Calculated properties

Q: What does r2SCAN molecular dynamics give for the recoil ejection of N from the surface of initially bare Mo(110), then modified (added N: 4.8 per nm²) (kick along the outward normal to the N atom, which has 3 N-Mo bonds to the surface and is outermost, 0.84 nm² cell at 0 K) (remark: this method missed its lab check on differences between elements' cohesive energies)?
A: The E<sub>th</sub> for recoil ejection is 7.41 eV and the threshold recoil energy as a multiple of the removal energy without relaxation is 1.04.